Calculated properties

[r2SCAN+rVV10] magnesium carbide (MgC12), ultrathin sheet: DOS within ~0.2 eV of EF = 0.134 states/eV per atom
[LDA] MnAgCuAl (space group F-43m), +2% biaxial strain in the (001) plane: DOS within ~0.2 eV of EF = 0.348 states/eV per atom, avg. Fermi velocity vF = 7.408 10⁵ m/s, spin polarisation near the Fermi level = -5.62 %, maximum spin magnetic moment on a single atom = 3.327 μ_B, magneto-crystalline anisotropy energy per atom (positive values indicate an easy axis) = 0.003 meV per atom, K_MCA (> 0 for an easy axis) = 0.031 MJ/m³
[MVS] tin sulfide (Sn3S) (space group Pmm2, No. 25), (001) in-plane biaxial strain of +3%, no out-of-plane cell relaxation (remark: doubtful: the k-mesh, or the interpolation on it, may be too coarse): DOS within ~0.2 eV of EF = 0.310 states/eV per atom, avg. Fermi velocity vF = 8.565 10⁵ m/s
[PBEsol] C15 Ni2Sc, [001] axis strained uniaxially by +2%: DOS within ~0.2 eV of EF = 0.726 states/eV per atom, energy difference ΔE with respect to the unstrained lattice = 2.290 meV per atom, uniaxial stress (tension positive) = 2.804 GPa
[LDA] Bi2Lu3P (space group P-3m1, No. 164), (0001)-plane biaxial strain: -2.25%: DOS within ~0.2 eV of EF = 0.253 states/eV per atom
[r2SCAN] Cr-Fe-Rh compound CrFe4Rh (space group F-43m, No. 216), (001) in-plane biaxial strain of +2.25%, no out-of-plane cell relaxation: DOS within ~0.2 eV of EF = 0.988 states/eV per atom, spin polarisation near the Fermi level = 53.35 %, maximum spin magnetic moment on a single atom = 3.283 μ_B
[SCAN] TiNiCo2 (space group P4/mmm), at 2.5 GPa (remark: doubtful): DOS within ~0.2 eV of EF = 0.377 states/eV per atom, avg. Fermi velocity vF = 3.876 10⁵ m/s, spin polarisation near the Fermi level = -85.15 %, maximum spin magnetic moment on a single atom = 1.366 μ_B
[optPBE-vdW] Ag-Zr-Pd compound AgZrPd2 (space group P63/mmc, No. 194): DOS within ~0.2 eV of EF = 0.513 states/eV per atom, modulus of rigidity (Hill average) = 30.47 GPa, isotropic Young's modulus in the Voigt–Reuss–Hill (VRH) scheme = 84.93 GPa, stiffness matrix element C11 = 184.6 GPa, stiffness matrix element C12 = 119.8 GPa, stiffness matrix element C13 = 96.70 GPa